Computed values

When TiAl3 (I4/mmm) is measured, the density is 3.4 g/cm³. DFT (PBE) gives D022 titanium trialuminide a calculated density of 3.36 g/cm3, an E_compound − E_competing phases of 6 meV atom⁻¹, an energy of cohesion of 4.29 eV atom⁻¹ and a N(E_F) of 0.43 per eV per atom.
r2SCAN+rVV10 predicts that BiSrCs (P4/nmm) has a calculated density of 4.84 g/cm3, an E_compound − E_competing phases of -49 meV atom⁻¹ and an energy of cohesion of 2.66 eV atom⁻¹.
r2SCAN+U gives CrMnMg2O6 (R3) a calculated density of 4.39 g/cm3 and an E_compound − E_competing phases of 93 meV atom⁻¹.
r2SCAN+U predicts that LiNiVF7 (C2221) has a calculated density of 3.77 g/cm3 and an E_compound − E_competing phases of 38 meV atom⁻¹.
Experimentally, BeO (P42/mnm) has a density of 2.69 g/cm³ (β, tetragonal, theoretical density, high-temperature phase). r2SCAN meta-GGA gives beryllium monoxide (P4_2/mnm) a calculated density of 2.91 g/cm3 and an E_compound − E_competing phases of 15 meV atom⁻¹.
r2SCAN meta-GGA gives MnEuB4 (Cmmm) a calculated density of 6.84 g/cm3, an E_compound − E_competing phases of 43 meV atom⁻¹, an energy of cohesion of 5.47 eV atom⁻¹ and a N(E_F) of 0.36 per eV per atom.
r2SCAN+U gives TiNiLa2O6 (R-3) a calculated density of 6.59 g/cm3.
r2SCAN meta-GGA gives SnLi9 (I4_1/a) a calculated density of 1.56 g/cm3, an energy of cohesion of 1.94 eV atom⁻¹ and a N(E_F) of 0.26 per eV per atom.